ordered Ba1.5Sr1.5TaN3 (No. 6) | BLYP (remark: doubtful: it includes the strain energy of another functional's geometry) | ΔE_f -1.25 eV/atom
ordered Ba0.5Sr0.5 (No. 227) | DFT-r2SCAN | ΔE_f 0.00 eV/atom
CaZn3RuO6 (R-3c) | SevenNet-l3i5 (machine-learned potential) | ΔE_f -1.30 eV/atom
Cu4ScInAl2Se8 (No. 38) | DFT-r2SCAN | ΔE_f -0.80 eV/atom
TiWO4 (Pnc2) | DFT-r2SCAN | ΔE_f -2.60 eV/atom
Sc2GeTe4 (No. 2) | r2SCAN+SOC (remark: doubtful: it includes the strain energy of another functional's geometry) | ΔE_f -1.00 eV/atom
Mg3Zr4 (No. 176) | r2SCAN+rVV10 | ΔE_f 0.03 eV/atom
ordered NbSe4I0.5Cl0.5 (No. 1) | DFT (LDA) (remark: doubtful: it includes the strain energy of another functional's geometry) | ΔE_f -0.61 eV/atom